First-principles data

Task: estimate the scalar-relativistic r²SCAN result for an isolated neutral As–Nb atom pair (lowest electronic state found, the interaction energy over the bare nuclei's repulsion) (remark: not checked against measurements).
Answer: screening function (0.3 Å apart) 0.132, screening function (0.35 Å apart) 0.104, screening function (0.4 Å apart) 0.0819, screening function (0.45 Å apart) 0.0663, screening function (0.5 Å apart) 0.0545 and screening function (0.6 Å apart) 0.0346

Task: estimate the scalar-relativistic r²SCAN result for an isolated neutral Ge–In atom pair (lowest electronic state found, the interaction energy over the bare nuclei's repulsion) (remark: not checked against measurements).
Answer: screening function (2.4 Å apart) -0.000231

Q: What does scalar-relativistic r²SCAN give for an isolated neutral W–Bi atom pair (lowest electronic state found, the interaction energy over the bare nuclei's repulsion) (remark: not checked against measurements)?
A: The screening function (0.45 Å apart) is 0.0410, the screening function (0.5 Å apart) is 0.0316, the screening function (0.6 Å apart) is 0.0196, the screening function (0.7 Å apart) is 0.0128, the screening function (0.8 Å apart) is 0.00855 and the screening function (0.9 Å apart) is 0.00584.

Q: What does scalar-relativistic r²SCAN give for an isolated neutral Rh–In atom pair (lowest electronic state found, the interaction energy over the bare nuclei's repulsion) (remark: not checked against measurements)?
A: The screening function (1.4 Å apart) is 0.00186, the screening function (1.5 Å apart) is 0.00124, the screening function (1.6 Å apart) is 0.000798, the screening function (1.8 Å apart) is 0.000262, the screening function (2 Å apart) is -4.06e-07 and the screening function (2.2 Å apart) is -0.000127.

Task: estimate the scalar-relativistic r²SCAN result for an isolated neutral Zr–Cd atom pair (lowest electronic state found, the interaction energy over the bare nuclei's repulsion) (remark: not checked against measurements).
Answer: screening function (0.3 Å apart) 0.122, screening function (0.35 Å apart) 0.0980, screening function (0.4 Å apart) 0.0777, screening function (0.45 Å apart) 0.0619, screening function (0.5 Å apart) 0.0503 and screening function (0.6 Å apart) 0.0347

Task: estimate the scalar-relativistic r²SCAN result for an isolated neutral Ag–Au atom pair (lowest electronic state found, the interaction energy over the bare nuclei's repulsion) (remark: not checked against measurements).
Answer: screening function (0.4 Å apart) 0.0616, screening function (0.45 Å apart) 0.0482, screening function (0.5 Å apart) 0.0384, screening function (0.6 Å apart) 0.0254, screening function (0.7 Å apart) 0.0170 and screening function (0.8 Å apart) 0.0114

Task: estimate the scalar-relativistic r²SCAN result for an isolated neutral Sr–Cs atom pair (lowest electronic state found, the interaction energy over the bare nuclei's repulsion) (remark: not checked against measurements).
Answer: screening function (2.4 Å apart) 0.000307, screening function (2.6 Å apart) 0.000204, screening function (2.8 Å apart) 0.000140, screening function (3 Å apart) 9.84e-05, screening function (3.25 Å apart) 6.27e-05 and screening function (3.5 Å apart) 3.97e-05

Task: estimate the scalar-relativistic r²SCAN result for an isolated neutral Cr–Xe atom pair (lowest electronic state found, the interaction energy over the bare nuclei's repulsion) (remark: not checked against measurements).
Answer: screening function (0.7 Å apart) 0.0245, screening function (0.8 Å apart) 0.0176, screening function (0.9 Å apart) 0.0130, screening function (1 Å apart) 0.00953, screening function (1.1 Å apart) 0.00691 and screening function (1.2 Å apart) 0.00510

Task: estimate the scalar-relativistic r²SCAN result for an isolated neutral Sc–Cu atom pair (lowest electronic state found, the interaction energy over the bare nuclei's repulsion) (remark: not checked against measurements).
Answer: screening function (1.1 Å apart) 0.00551, screening function (1.2 Å apart) 0.00367, screening function (1.3 Å apart) 0.00240, screening function (1.4 Å apart) 0.00154, screening function (1.5 Å apart) 0.000963 and screening function (1.6 Å apart) 0.000567

Q: What does scalar-relativistic r²SCAN give for an isolated neutral Si–V atom pair (lowest electronic state found, the interaction energy over the bare nuclei's repulsion) (remark: not checked against measurements)?
A: The screening function (0.15 Å apart) is 0.359, the screening function (0.2 Å apart) is 0.273, the screening function (0.25 Å apart) is 0.217, the screening function (0.3 Å apart) is 0.177, the screening function (0.35 Å apart) is 0.141 and the screening function (0.4 Å apart) is 0.112.

Task: estimate the scalar-relativistic r²SCAN result for an isolated neutral Sc–Kr atom pair (lowest electronic state found, the interaction energy over the bare nuclei's repulsion) (remark: not checked against measurements).
Answer: screening function (0.6 Å apart) 0.0421, screening function (0.7 Å apart) 0.0307, screening function (0.8 Å apart) 0.0228, screening function (0.9 Å apart) 0.0168, screening function (1 Å apart) 0.0123 and screening function (1.1 Å apart) 0.00922

Q: What does scalar-relativistic r²SCAN give for an isolated neutral Cl–Hg atom pair (lowest electronic state found, the interaction energy over the bare nuclei's repulsion) (remark: not checked against measurements)?
A: The screening function (0.3 Å apart) is 0.122, the screening function (0.35 Å apart) is 0.0956, the screening function (0.4 Å apart) is 0.0759, the screening function (0.45 Å apart) is 0.0606, the screening function (0.5 Å apart) is 0.0489 and the screening function (0.6 Å apart) is 0.0332.

Task: estimate the scalar-relativistic r²SCAN result for an isolated pair of neutral Ne and Hg atoms (lowest electronic state found, the interaction energy over the bare nuclei's repulsion) (remark: not checked against measurements).
Answer: screening function (0.25 Å apart) 0.167, screening function (0.3 Å apart) 0.129, screening function (0.35 Å apart) 0.101, screening function (0.4 Å apart) 0.0809, screening function (0.45 Å apart) 0.0655 and screening function (0.5 Å apart) 0.0532

Q: What does scalar-relativistic r²SCAN give for an isolated pair of neutral Ne and Y atoms (lowest electronic state found, the interaction energy over the bare nuclei's repulsion) (remark: not checked against measurements)?
A: The screening function (0.5 Å apart) is 0.0728, the screening function (0.6 Å apart) is 0.0504, the screening function (0.7 Å apart) is 0.0340, the screening function (0.8 Å apart) is 0.0233, the screening function (0.9 Å apart) is 0.0165 and the screening function (1 Å apart) is 0.0121.

Task: estimate the scalar-relativistic r²SCAN result for an isolated pair of neutral Sc and Se atoms (lowest electronic state found, the interaction energy over the bare nuclei's repulsion) (remark: not checked against measurements).
Answer: screening function (1.2 Å apart) 0.00567, screening function (1.3 Å apart) 0.00399, screening function (1.4 Å apart) 0.00277, screening function (1.5 Å apart) 0.00174, screening function (1.6 Å apart) 0.000932 and screening function (1.8 Å apart) -0.000150

Task: estimate the scalar-relativistic r²SCAN result for an isolated neutral Co–Cd atom pair (lowest electronic state found, the interaction energy over the bare nuclei's repulsion) (remark: not checked against measurements).
Answer: screening function (0.3 Å apart) 0.132, screening function (0.35 Å apart) 0.104, screening function (0.4 Å apart) 0.0825, screening function (0.45 Å apart) 0.0668, screening function (0.5 Å apart) 0.0542 and screening function (0.6 Å apart) 0.0342

Q: What does scalar-relativistic r²SCAN give for an isolated neutral Co–Y atom pair (lowest electronic state found, the interaction energy over the bare nuclei's repulsion) (remark: not checked against measurements; r2SCAN's free Co atom has a configuration that isn't the lowest in CCSD(T))?
A: The screening function (0.9 Å apart) is 0.00990, the screening function (1 Å apart) is 0.00642, the screening function (1.1 Å apart) is 0.00414, the screening function (1.2 Å apart) is 0.00258, the screening function (1.3 Å apart) is 0.00151 and the screening function (1.4 Å apart) is 0.000791.

Task: estimate the scalar-relativistic r²SCAN result for an isolated pair of neutral Si and Te atoms (lowest electronic state found, the interaction energy over the bare nuclei's repulsion) (remark: not checked against measurements).
Answer: screening function (2 Å apart) -0.000676

Q: What does scalar-relativistic r²SCAN give for an isolated neutral Fe–Te atom pair (lowest electronic state found, the interaction energy over the bare nuclei's repulsion) (remark: not checked against measurements)?
A: The screening function (0.3 Å apart) is 0.130, the screening function (0.35 Å apart) is 0.103, the screening function (0.4 Å apart) is 0.0822, the screening function (0.45 Å apart) is 0.0667, the screening function (0.5 Å apart) is 0.0535 and the screening function (0.6 Å apart) is 0.0343.

Q: What does scalar-relativistic r²SCAN give for an isolated neutral Li–Tl atom pair (lowest electronic state found, the interaction energy over the bare nuclei's repulsion) (remark: not checked against measurements)?
A: The screening function (0.125 Å apart) is 0.356, the screening function (0.15 Å apart) is 0.303, the screening function (0.2 Å apart) is 0.224, the screening function (0.25 Å apart) is 0.173, the screening function (0.3 Å apart) is 0.138 and the screening function (0.35 Å apart) is 0.111.

Q: What does scalar-relativistic r²SCAN give for an isolated neutral N–Rb atom pair (lowest electronic state found, the interaction energy over the bare nuclei's repulsion) (remark: not checked against measurements)?
A: The screening function (1 Å apart) is 0.0115, the screening function (1.1 Å apart) is 0.00757, the screening function (1.2 Å apart) is 0.00498, the screening function (1.3 Å apart) is 0.00332, the screening function (1.4 Å apart) is 0.00225 and the screening function (1.5 Å apart) is 0.00157.

Q: What does scalar-relativistic r²SCAN give for an isolated pair of neutral Co and Nb atoms (lowest electronic state found, the interaction energy over the bare nuclei's repulsion) (remark: not checked against measurements; r2SCAN's free Co atom has a configuration that isn't the lowest in CCSD(T))?
A: The screening function (0.9 Å apart) is 0.00944, the screening function (1 Å apart) is 0.00614, the screening function (1.1 Å apart) is 0.00394, the screening function (1.2 Å apart) is 0.00244, the screening function (1.3 Å apart) is 0.00142 and the screening function (1.4 Å apart) is 0.000741.

Q: What does scalar-relativistic r²SCAN give for an isolated neutral Zn–Os atom pair (lowest electronic state found, the interaction energy over the bare nuclei's repulsion) (remark: not checked against measurements)?
A: The screening function (0.8 Å apart) is 0.0109 and the screening function (0.9 Å apart) is 0.00731.

Task: estimate the scalar-relativistic r²SCAN result for an isolated neutral Be–Te atom pair (lowest electronic state found, the interaction energy over the bare nuclei's repulsion) (remark: not checked against measurements).
Answer: screening function (1.5 Å apart) 0.00183, screening function (1.6 Å apart) 0.000600, screening function (1.8 Å apart) -0.000957 and screening function (2 Å apart) -0.00162